Computed values

According to GGA-PBEsol, YSc2In3N6 in C2/m has a calculated band gap of 1.85 eV.